compound & case & functional & remark & Bader charge on Sn in the ground state [e] & q$_{Bader}$(Sn) with the core hole (hole charge included) [e] & number of electrons gained by the adsorbate on core-hole formation from Bader analysis, which overestimates the charge transfer \\
\hline
monoclinic HfO$_{2}$ ($\bar{1}$11) surface after fluorination (18.3 × 10¹⁴ F atoms/cm²) & Sn atom (bonded to 4 N) of intact adsorbed Sn(NMe2)4, coverage = 0.76/nm2 & r²SCAN on r²SCAN+rVV10 geometries & the surface is metastable, as it has a lower form; a bond of the surface opens & 2.04 & 2.20 & 0.12 \\